Crystal, Theory, Remark, Shortest distance to an Al atom at the most stable adsorption site [Å], "Adatom height at the lowest-energy site, relative to the outermost atom of the clean surface [Å]", Bader partial charge at the energetically preferred site [e], Magnitude of the Hirshfeld atomic spin population N↑ − N↓ of the adatom at the minimum-energy site [μ_B]
lone Ta atom adsorbed on Al(111) with both in-plane lattice constants expanded by 1.5%, r2SCAN+rVV10, "the adatom is metastable, as it's lower once it enters or rearranges the surface", 2.53, 1.78, -1.44, 0.93